DFT results

formula  symmetry  case  theory  remark  EA [eV]  experimental value
alpha-cristobalite SiO2  P41212  (001) surface, 12.4 Å film  DFT (LDA)  -  4.8  SiO2 (phase not stated): electron affinity = 0.9 eV
ordered Sn<sub>0.25</sub>Si<sub>0.25</sub>Ge<sub>0.5</sub>(11-20) slab  R3m  8.2 Å film, hydrogen-capped  PBE+D3(BJ)  -  3.3  -
InSc<sub>2</sub>N<sub>3</sub>(010) slab  Immm  9.1 Å film  DFT-PBEsol  -  3.0  -
zinc-blende GaP  F-43m  (110) surface, 3.8 Å film  revPBE  -  3.5  electron affinity = 3.45 eV (single crystal, (110) face, cleaved surface, approximate preliminary value, photoemission)
lonsdaleite Si(11-20) slab  -  7.7 Å film, hydrogen-capped  DFT-PBE  -  3.2  -
BiSbTe<sub>3</sub>  R3m  2D slab, 2 layers  r2SCAN+rVV10  doubtful  4.4  -
BiSb<sub>3</sub>Te<sub>4</sub>Se<sub>2</sub>  -  2D slab  DFT-PBE  doubtful  4.3  -
ordered Cd<sub>0.5</sub>Hg<sub>0.5</sub>S(11-20) slab  R3m  4.1 Å film  HSE06@PBE  -  3.8  -
PbSe  -  2D slab  DFT-r2SCAN  -  3.1  -
SnSSe  P2/m  2D slab, 2 layers  optB88-vdW  -  5.6  -
ordered In<sub>0.25</sub>Ga<sub>0.75</sub>As<sub>0.25</sub>P<sub>0.25</sub>Sb<sub>0.5</sub>(010) slab  Cm  8.4 Å film  DFT-r2SCAN  -  3.9  -
Ta2O5  Cmmm  (110) surface, 7.4 Å film  DFT-PBEsol  -  4.0  Ta2O5 (phase not stated): electron affinity = 3.3 eV
Cr2I2ClBr3  -  sheet  DFT-HSE06  doubtful  4.6  -
ordered YBiSe<sub>1.5</sub>Te<sub>1.5</sub>  Cm  2D slab, 1 layer  r2SCAN+rVV10  doubtful  3.7  -
GeSi<sub>2</sub>N<sub>4</sub>(010) slab  P2<sub>1</sub>/m  4.4 Å film  PBE0@PBE  -  4.6  -
CsCl-type CsBr(110) slab  -  18.0 Å film  DFT-PBEsol  -  1.3  -
ordered Hf<sub>0.5</sub>Ti<sub>0.5</sub>O<sub>2</sub>(001) slab  C2/m  13.0 Å film  optB88-vdW  -  5.4  -
ordered AlP<sub>0.4</sub>As<sub>0.4</sub>Sb<sub>0.2</sub>(010) slab  Imm2  6.0 Å film  DFT-r2SCAN  -  5.0  -
ordered Cd<sub>0.5</sub>Hg<sub>0.5</sub>Se(11-20) slab  P3m1  6.6 Å film  DFT-PBE  -  4.4  -
YScAlN<sub>3</sub>(11-20) slab  P3m1  9.6 Å film  DFT (LDA)  -  2.5  -
zinc blende InAs(110) slab  -  17.2 Å film  LAK  -  4.1  electron affinity = 4.9 eV (single crystal, (110) face, photoelectric threshold minus gap)
ordered Ge<sub>0.5</sub>Si<sub>0.5</sub>O<sub>2</sub>(100) slab  P2<sub>1</sub>  4.3 Å film  DFT-r2SCAN  -  3.7  -
KCaCO<sub>3</sub>F(11-20) slab  P-6m2  10.3 Å film  r2SCAN+D3(BJ)-ATM  -  1.3  -
Ba<sub>2</sub>LaNbO<sub>6</sub>(010) slab  C2/m  6.1 Å film  DFT-PBEsol  -  2.3  -
CdCl2  -  In substituting for Cd in a sheet, 14.3% In  DFT-PBEsol  -  5.1  -
MgCdSSe  P3m1  (11-20) surface, 8.3 Å film  MS2  -  3.7  -
ordered In<sub>0.5</sub>Ga<sub>0.5</sub>Se  P-3m1  2D slab, 4 layers  HSE06@PBE  -  4.2  -
InScAl<sub>2</sub>O<sub>6</sub>(010) slab  P2<sub>1</sub>/c  7.7 Å film  DFT-PBEsol  -  3.9  -
InP  -  (110) film, about 8 Å thick, with As for the outermost P  DFT-PBE  -  3.8  -
zinc blende GaN(110) slab  F-43m  6.4 Å film  DFT-PBE  -  4.3  GaN (P63mc): electron affinity = 4.1 eV (n-type)
InNbO4  P2/c  (001) surface, 5.2 Å film  HSE06@PBE  -  3.8  -
MgHg2STe2  P3m1  (11-20) surface, 4.5 Å film  DFT-HSE06  -  3.5  -